Computed values

Task: estimate the r2SCAN on r2SCAN+rVV10 geometries result for a surface Ir atom (bonded to 9 Ir, and to Cl and Ti of the adsorbate; 0.1 Å above the adsorbate-free surface's top heavy atom) beside the adsorbed product of the step TiCl3* → TiCl2* + Cl* (earlier: TiCl4 dissociates at its bond to Cl) on bare Ir(111) (coverage 0.98 per nm²) (remark: the product may have lower forms).
Answer: Ir Bader charge (ground state) 0.01 e and Bader charge on Ir in the core-hole state, including the charge of the hole -0.14 e